| Crystal | Case | Functional | Remark | Result |
|---|---|---|---|---|
| α-cristobalite SiO2(101) terminated by 4.9 non-geminal single silanol groups per nm² | reaction O-WF5* + ZnEt2 → O-WEtF4* + ZnEtF (ligand swap with a co-reactant; following O-H* + WF6 → O-WF5* + HF; the grafted W is bonded to one O of the surface), 1.63 nm² cell | HSE06-D3(BJ)//r2SCAN+rVV10 | not checked against measurements | adsorption energy before reaction (negative if bound) -0.77 eV; reaction energy (from the separated reactants to the separated products) 0.36 eV; reaction energy (from the separated reactants to the separated products, at the best site found) 0.25 eV; reaction energy (from the separated reactants to the adsorbed products, before desorption) -1.18 eV; desorption energy of the gaseous product 1.54 eV |
| amorphous InGaZnO4 of low density (5.24 g/cm³) | O atom (bonded to 1 In and 2 Ga; 2.88 Å from the defect) at interstitial H (charge -1; as a hydroxyl; nearest metals Ga at 2.4 Å, Zn at 2.8 Å, In at 2.9 Å, Ga at 3.0 Å and Ga at 3.2 Å) | DFT-r2SCAN | not checked against measurements; a learned potential made the glass; it may ionize in a larger cell; metals trap two of the electrons, and in HSE06 such forms are almost never as stable as charge +1; includes a lasting rearrangement of the glass; without the cell's charged background, about 0.2 eV higher per unit of positive charge; with the core hole its sign may differ | initial-state O 1s binding-energy shift (relative to its element's mean in the defect-free film) -0.03 eV; initial-state O 1s binding-energy shift (relative to the same atom without the defect) 0.07 eV |
| SiF3 adsorbed on Ru(0001) | - | rev-vdW-DF2 | - | shortest bond from adsorbate Si to surface Ru 2.36 Å; longest F-Si bond length within the adsorbate 1.65 Å |
| Si(111) whose top-layer Si atoms each carry one H | etch step (*Si)GeHCl2 → *SiCl + GeHCl(g) (GeHCl leaving), 1.15 nm² cell | r2SCAN+rVV10 | this method missed its lab check on barriers | activation barrier 1.34 eV; reverse barrier (from an intermediate) 0.53 eV; overall barrier (largest rise from any state to a later one, desorption included) 1.46 eV |
| amorphous HfO2 with 6.7 OH per nm² | reaction O-H* + BuCHCH2 → O-(BuCHCH2·H)* (BuCHCH2 = 1-hexene), 1.19 nm² cell, gas at 10 Pa | transition-state theory on ωB97M-V//r2SCAN+rVV10 | r2SCAN+rVV10 missed its lab check on sticking probabilities; one patch of a glass that a learned potential made | Arrhenius activation energy of the reaction from the adsorbed state (250 °C) 2.05 eV; log10 of the rate constant of the reaction from the adsorbed state in s⁻¹ (250 °C) -9.6; log10 of the forward rate per site in s⁻¹, ignoring the reverse reaction (250 °C) -14.1 |
| clean (110) facet of Mo | full inhibitor layer of methanesulfonic acid (bound by MeSO3H → CH3SO3* + ½ H2), 1.54 nm² cell, 5.9 molecules per nm² | r2SCAN+rVV10 | - | diameter of the widest opening once the most weakly held molecule is removed 1.2 Å; fraction of the surface covered by the molecules' van der Waals spheres 0.99; diameter of the widest opening 0.4 Å; mean height of the molecules' top atoms above the surface 5.0 Å |